First-principles data

According to PBEsol, the (10-11) facet of Pd8AuSn6 (space group R-3, no. 148) (12.4-Å-thick slab) has a WF of 4.54 eV. At the PBEsol level, the (110) facet of Mg4TiPt5 (space group P4/mmm, no. 123) (4.1-Å-thick slab) shows a WF of 4.14 eV. According to r2SCAN, the (100) facet of W2RuPt (space group I4/mmm, no. 139) (3.9-Å-thick slab) has a WF of 4.50 eV. According to HISS, the (100) facet of Ba2TaAs3 (space group Cmcm, no. 63) (12.8-Å-thick slab) has a WF of 2.00 eV.